Computed values

Within PBEsol, zinc-blende SiGe (remark: doubtful) is found to have an energy relative to the Pmma order of 9.234 meV/atom. Within GFN1-xTB (tight binding), the tin silicide SnSi [F-43m] (Pmm2 order with 100% unlike pairs) is found to have an energy relative to the Pmma order of 168.0 meV/atom. Within r2SCAN, the tantalum niobium nitride TaNbN2 [Fdd2] (remark: doubtful: it includes the strain energy of another functional's geometry) is found to have an energy relative to the Pmma order of -3.929 meV/atom. the zirconium niobium nitride ZrNbN2 [P-1] was studied in rev-vdW-DF2 (remark: doubtful: it includes the strain energy of another functional's geometry), where its energy relative to the Pmma order equals -22.13 meV/atom. the lead tin oxide PbSnO2 [P4mm] was studied in SevenNet-l3i5 (machine-learned potential) (remark: doubtful: it includes the strain energy of another functional's geometry), where its energy relative to the Pmma order equals 7.583 meV/atom.